Crystal & Space group & Method & Mean electron mass [m_e] \\
\hline
K2BeSiTeSe3 & P1 & r²SCAN & 1.18 \\